DFT results

Compound & Space group & Case & Method & Remark & Result \\
\hline
Pbcn Hf$_{0.5}$Zr$_{0.5}$O$_{2}$ (100) slab in vacuum (6 cation layers) & - & 4.9 × 5.7 × 5.2 Å cell setting, Hf/Zr ordered in alternate layers, 1 O removed per 30 Å² of each surface and 2 F added per atom removed & r²SCAN+rVV10 & not checked against measurements & average bond length of surface F bonded to 1 cation 1.94 Å; mean QTAIM charge of surface fluorine bonded to 1 cation -0.73 e; average surface M–F_2c bond length 2.10 Å; average Bader charge of 2-fold coordinated surface F -0.75 e; average surface M–O_2c bond length 1.96 Å; average Bader charge of 2-fold coordinated surface O -1.19 e \\
clean Rh(111) & - & band of the bend of CH bonded to two C and Co (mixed with the skeletal bend at CH bonded to two C and Co; the 6th highest in wavenumber of 6 such; 5 modes per cell) at the reacting site after the step CoCp(CO)2 → Co(C5H5)(CO)* + CO*, in-plane cell area of 1.0 nm² & PBEsol & not checked against measurements; the product may have lower forms & I$_{IR}$ per cell (E ⊥ surface) 28 km/mol \\
amorphous In-Ga-Zn-O (In:Ga:Zn = 3:2:1) & - & O atom (bonded to 2 In, 1 Ga and 1 Zn; 3.28 Å from the defect) at an O vacancy holding two H (charge 0; as two H on metals; the missing O was bonded to 2 In and 1 Ga; nearest metals Ga at 2.0 Å, In at 2.0 Å, In at 2.2 Å, Ga at 3.2 Å and Ga at 3.4 Å) & LAK on r²SCAN geometries & such values missed their lab check; a learned potential made the glass & C_Q (e²qQ/h) of ¹⁷O -2.64 MHz \\
amorphous Ga-Zn oxide (Ga:Zn = 1:5) & - & Zn atom (bonded to 4 O; 3.25 Å from the defect) at an O vacancy (charge 0; the missing O was bonded to 4 Zn; nearest metals Zn at 1.5 Å, Zn at 1.8 Å, Zn at 1.9 Å, Zn at 2.5 Å and Zn at 3.3 Å) & HSE06 on r²SCAN geometries & such values missed their lab check; a learned potential made the glass & ⁶⁷Zn C_Q 28.6 MHz \\
bare α-Al2O3(0001) & - & surface Al atom (bonded to 3 O, and to N of the adsorbate; 0.5 Å above the adsorbate-free surface's top heavy atom) beside the adsorbed product of the step SiH3* → SiH2* + H* (earlier: SiH3(NiPr2) dissociates at its bond to NiPr2), coverage 0.73 per nm² & r²SCAN+rVV10 & the product may have lower forms & shortest Al-O bond distance 1.72 Å; largest bond length d(Al–O) 1.84 Å; length of the Al-N bond to the adsorbed species 1.91 Å \\
amorphous In-Ga-Zn-O (In:Ga:Zn = 2:3:1) & - & H atom (of a hydroxyl; nearest O at 0.982 and 1.91 Å; its O has Ga at 1.95 Å (which has 5 O), In at 2.18 Å (6 O), In at 2.51 Å (5 O)) at interstitial H (charge -1; as a hydroxyl; nearest metals Ga at 2.5 Å, In at 2.6 Å, In at 2.7 Å, In at 3.0 Å and In at 3.2 Å) & r2SCAN & such values missed their lab check, which had only other elements; a learned potential made the glass; it may ionize in a larger cell; metals trap two of the electrons, and in HSE06 such forms are almost never as stable as charge +1 & ²H quadrupole coupling constant C_Q 0.243 MHz; EFG asymmetry parameter η 0.09 \\
rhombohedral perovskite LaAlO$_{3}$ & - & Sr$_{La}$ center, charge-state-specific ground-state geometry & HSEsol & rough, as the host's stress is far from linear; not checked against measurements & defect relaxation volume in charge state +1 at E$_{F}$ = E$_{VBM}$ 0.9 Å3; V$_{rel}$ (q = +1, E$_{F}$ = CBM) -0.9 Å3 \\
the aqueous cleavage of the Si-N bond of Si(OH)3-NHSi(OH)3 (a cluster model of silicon nitride) by HF with HCl & - & 3 further explicit waters, etchant at 1 mol/L, its parts already together, associative path & PBE0-D3(BJ)/SMD//B3LYP-D4 & this method missed its lab check & relative Gibbs energy of the pre-reactive complex (25 °C, separated reactants as zero) 4.5 kJ mol⁻¹; ΔG$_{TS1}$ referenced to the separate reactants (Si–F bond making and H transfer, T = 25 °C) 16.6 kJ mol⁻¹; ΔG(separated reactants → intermediate adduct) at 25 °C -29.0 kJ mol⁻¹; Gibbs free energy of TS2 (Si–N bond cleavage) relative to the separated reactants at 25 °C -15.6 kJ mol⁻¹; ΔG(separated reactants → product complex) at 25 °C -78.3 kJ mol⁻¹ \\
non-crystalline Ga-Zn oxide of metal composition Ga:Zn = 2:1 & - & Ga atom (bonded to 4 O; 2.34 Å from the defect) at interstitial H (charge +1; as a hydroxyl; nearest metals Ga at 2.3 Å, Zn at 2.6 Å, Zn at 2.6 Å, Ga at 3.1 Å and Zn at 3.1 Å) & r2SCAN & not checked against measurements; a learned potential made the glass; without the cell's charged background, about 0.2 eV higher per unit of positive charge; with the core hole its sign may differ & initial-state ΔBE(Ga 1s) vs. the Ga mean in the defect-free film 0.17 eV; initial-state chemical shift of the Ga 1s XPS binding energy from the same atom's defect-free value 0.60 eV \\
H* + MoF$_{5}$* → HF* + MoF$_{4}$* on Si-terminated Mo$_{5}$Si$_{3}$(110) & - & - & optB88-vdW//rev-vdW-DF2 & this method puts whole depositions too far uphill & reaction energy E$_{rxn}$, non-interacting separate adsorbates 1.36 eV \\
GaN (P63mc) with Bi on 6.25% of the N sites (2.7×10²¹ cm⁻³) & - & periodic array of neutral dopants, at the undoped r2SCAN lattice, no spin-orbit coupling & TASK on r²SCAN geometries & not checked against measurements & calculated mean energy of the third-lowest impurity band in the gap (above the valence band edge) 2.18 eV; calculated bottom of the third-lowest impurity band in the gap (above the valence band edge) 1.27 eV; calculated top of the third-lowest impurity band in the gap (above the valence band edge) 2.86 eV; filling of the third-lowest impurity band in the gap 100 %; share on Bi of the third-lowest impurity band in the gap 38 %; share on Bi's neighbors of the third-lowest impurity band in the gap 24 % \\
silver diffusing through bulk ruthenium & - & - & RPBE & the same calculation in r2SCAN missed its lab check & E$_{m}$ of the substitutional Ag–Ru vacancy pair 2.17 eV \\
molybdenite (MoS$_{2}$) & P6$_{3}$/mmc, no. 194 & F$_{S}$-N$_{S}$ associate, 2H, expt. lattice constants, q = -1, Cs defect symmetry & PBEsol & - & ⟨d(N–Mo)⟩ over 3 Mo neighbors of the defect N 1.970 Å; ⟨d(F–Mo)⟩ over 2 Mo neighbors of the defect F 2.183 Å \\
Al$_{3}$Sc & Pm$\bar{3}$m, no. 221 & free-standing 1.3 nm thick (110) film, thickness 9 atomic layers, two Al-terminated surfaces, plus an ordered top-side H adlayer, areal density 4.2 at./nm², T = 300 K, I ∥ [001] & RPBE on rescaled r²SCAN geometries & not checked against measurements & G$_{ball}$/W (ΔE$_{F}$ = -0.2 eV) 9.14 G₀/nm; G$_{ball}$/W (ΔE$_{F}$ = -0.1 eV) 10.0 G₀/nm; G$_{ball}$/W (ΔE$_{F}$ = +0.1 eV) 8.92 G₀/nm; G$_{ball}$/W (ΔE$_{F}$ = +0.2 eV) 8.63 G₀/nm \\
SiO$_{2}$ on a 4H-SiC(11$\bar{2}$0) substrate & - & C atom (bonded to 1 H at 1.09 Å and 3 Si at 1.86 to 1.87 Å; bonded to the added H; 0.7 Å into the 4H-SiC from the interface) at a Si vacancy with added 2 H (charge 0; 2.1 Å into the 4H-SiC from the interface) in a stack & PBEsol ΔSCF on HSE06 geometries & atoms' shifts narrowly missed their lab check; one small model of the interface & C 1s chemical shift relative to the same atom in the absence of the defect -0.06 eV; initial-state part of the defect-induced C 1s BE shift (same atom, with vs. without the defect) -0.20 eV; final-state (screening) contribution to the C 1s binding energy shift relative to the same atom in the defect-free structure 0.14 eV \\
amorphous In-Ga-Zn-O (In:Ga:Zn = 1:4:1) & - & Zn atom (bonded to 4 O at 1.90 to 2.16 Å), no defects, quench #8 & r2SCAN & such values missed their lab check; a learned potential made the glass & ⁶⁷Zn C_Q -27.2 MHz; EFG asymmetry parameter η 0.77 \\
amorphous HfO2 with 6.7 OH per nm² & - & I atom (bonded to Si, and to Hf of the surface; accepting an H bond from O) of intact adsorbed SiI4, coverage 0.84 per nm² & r²SCAN ΔSCF on r²SCAN+rVV10 geometries & its lab check passed, but had no case like this; one small patch, and a learned potential made the glass; at best metastable, as a reacted form is lower & I 3d5/2 BE (vs. E$_{vac}$ of the adsorbate-free surface, one-point calibration to experiment) 623.33 eV \\
CH$_{3}$CH(CH$_{2}$)CH$_{3}$ loss from surface-bound Al(CH$_{3}$CH(CH$_{2}$)CH$_{3}$), with both fragments remaining adsorbed, on Al/Ru-terminated RuAl(110) & - & - & rev-vdW-DF2 & this method puts whole depositions too far uphill & reaction energy E$_{rxn}$, non-interacting separate adsorbates 0.07 eV \\
amorphous InGaZnO$_{4}$ with a surface OH density of 6.9 nm⁻² & - & band of the rock of SiH2 bonded to N and O (one mode per cell) at the reacting site before the step O-H* + O-SiH2(NEt2)* → (O)2SiH2* + HNEt2 (earlier: SiH2(NEt2)2 binds at O-H and loses NEt2 as HNEt2), in-plane cell area of 1.2 nm² & PBEsol & not checked against measurements; one small patch, and a learned potential made the glass & I$_{IR}$ per cell (E ⊥ surface) 13 km/mol \\
Sn at the Mo(110)/Ti(0001) coincidence interface & - & area per solute 1.05 nm², surface cell ratio 15:14, relative rotation 0.4°, residual Ti strain 1.4% / -0.6% & PBEsol & the same calculation in r2SCAN missed its lab check; an idealized interface, with no sites tried inside the Ti; the partner has distorted; a lower, rearranged form isn't counted & ΔW$_{sep}$ per solute atom (Rice-Wang), solute on the Ti fracture surface, negative for embrittlement -0.91 eV \\
amorphous Si$_{3}$N$_{4}$ (F: 4.3 nm⁻², NH: 4.3 nm⁻²) & - & N atom (bonded to H and 2 C, and to Si of the surface; donating an H bond to N) of intact adsorbed HNMe2, at a coverage of 0.86/nm² & r²SCAN ΔSCF on r²SCAN+rVV10 geometries & not checked against measurements; one small patch, and a learned potential made the glass; the surface is metastable, as it has a lower form & N 1s core-level binding energy shift relative to N bonded to H and 2 C in HNMe2 vapor 0.79 eV; initial-state part of the N 1s shift (relative to N bonded to H and 2 C in gaseous HNMe2) 2.55 eV; final-state (screening) part of the N 1s shift (relative to N bonded to H and 2 C in gaseous HNMe2) -1.76 eV \\
decomposition of surface-bound H$_{2}$ to 2 surface-bound hydrogen atoms on Mo(321) already carrying 7.2 Cl per nm² & - & in-plane cell area 1.11 nm² & harmonic transition-state theory on RPBE//rev-vdW-DF2 & - & log10 of the rate constant of the forward reaction in s⁻¹ at 200 °C 11.8; log10 of the rate constant of the forward reaction in s⁻¹ at 300 °C 12.0; log10 of the rate constant of the forward reaction in s⁻¹ at 400 °C 12.1; log₁₀(k_−1/s⁻¹), reverse step, per site with θ = 1 for each reacting adsorbate, T = 300 °C 7.0; log₁₀ of the reaction probability per gas-surface collision at 300 °C, without blocking by the layer -2.6 \\
SiI$_{3}$N(CH$_{3}$)$_{2}$(ads) on HfSi(210) (Si-term., b < c < a) & - & - & optB88-vdW//rev-vdW-DF2 & the same calculation in rev-vdW-DF2 missed its lab check on binding energies; an adsorbate has partly split; some starts fell apart, so it may be short-lived & Gibbs free energy change on adsorption (harmonic) at 200 °C and 10 Pa -1.20 eV; Gibbs free energy change on adsorption (harmonic) at 300 °C and 10 Pa -0.92 eV; Gibbs free energy change on adsorption (harmonic) at 400 °C and 10 Pa -0.65 eV \\
the second transition state in the aqueous oxidation of the Si-Ge bond of SiH(OH)2-GeH3 (a cluster model of SiGe) by ClO⁻ & - & 3 further explicit waters, etchant at 1 mol/L, multistep oxidation; at this point: Ge-O forms, Si-Ge breaks and O-Cl breaks & B3LYP-D4/C-PCM & - & Si–Ge distance to the leaving group 2.488 Å; imaginary frequency magnitude 259 cm^-1 \\
ZnEt2 adsorbed on hydroxylated monoclinic ZrO2(001), with 7.5 bridging OH per nm² & - & intact molecule, surface coverage 0.93 nm^-2 & HSE06-D3//r²SCAN+rVV10 & not checked against measurements & binding energy to the surface (negative if bound) -1.21 eV \\
Pd$_{2}$Si & P$\bar{6}$2m, no. 189 & Mn$_{Pd}$ center, most favorable crystallographically distinct site, rich conditions limited only by the pure elements or spontaneous vacancies, no other intermetallics or compounds included & r2SCAN & not checked against measurements & solution energy of Mn under Pd-rich conditions, relative to bulk Mn 0.43 eV; solution energy of Mn under Si-rich conditions, relative to bulk Mn -0.60 eV \\
α-As2Te3 & C2/m & I on Te's site, on the 4i site with 3 As neighbours at a mean 2.82 Å & HSE06 & a lower state may be missing; spin-orbit coupling matters here, and is left out; this method missed its lab check & (1+/1-) level's depth below the conduction band minimum 0.30 eV \\
I adsorbed on clean TiN(100), coverage 2.8 nm⁻² & - & removal of one surface atom as TiI(g), surface area of 0.71 nm² per cell & r²SCAN+rVV10 & not checked against measurements; an upper bound & ΔE$_{rem}$ (minimum over sites found, any ligands supplied by the surface) 7.80 eV \\
amorphous Ga-Zn oxide (Ga:Zn = 1:1) & - & Zn atom (bonded to 4 O; 3.53 Å from the defect) at interstitial H (charge -1; as a hydroxyl; nearest metals Zn at 2.4 Å, Zn at 2.5 Å, Ga at 2.6 Å, Ga at 2.7 Å and Zn at 2.7 Å) & HSE06 on r²SCAN geometries & such values missed their lab check; a learned potential made the glass; metals trap two of the electrons; includes a lasting rearrangement of the glass & ⁶⁷Zn C_Q 12.8 MHz \\
clean Cu(100) & - & ordered monolayer of the sulfonic acid C10H5F17O3S (R-SO3H → RSO3* + ½ H2, R = 1H,1H,2H,2H-perfluorodecyl) & r²SCAN+rVV10 on rev-vdW-DF2 geometries & not checked against measurements; a small difference, which magnifies errors & reaction energy per additional molecule as coverage goes from 2.25 to 2.63 nm⁻² (negative if favourable) -4.0 eV; reaction energy per additional molecule as coverage goes from 2.63 to 3.16 nm⁻² (negative if favourable) -2.4 eV \\
V$_{2}$AlC & P6$_{3}$/mmc, no. 194 & vacancy-assisted Zr migration, replacing aluminum, with an aluminum-site vacancy as its partner & RPBE on r²SCAN geometries & not checked against measurements & E$_{b}$(solute–vacancy), with E$_{b}$ > 0 for attraction 0.02 eV \\
AgCl surface with (100) orientation & - & reaction Ag* + Cl* + CH3OH(g) → Ag(OCH3)* + HCl(g) at a top Ag atom (originally bonded to 4 Cl), surface area of 1.81 nm² per cell & RPBE//r²SCAN+rVV10 & not checked against measurements; the whole slab distorted, so it may not be the real surface & reaction energy of ligand uptake 1.19 eV \\